First-principles data

PBEsol predicts that FeNb2O3 [P4/mmm] has a bulk modulus of 232 GPa.